Within WC, ordered Na<sub>0.75</sub>Li<sub>0.25</sub>F (Pm-3m, no. 221) (remark: doubtful: it includes the strain energy of another functional's geometry) is found to have an E<sub>mix</sub> (ref. LiF and NaF, both Fm-3m) of 51.57 meV atom⁻¹.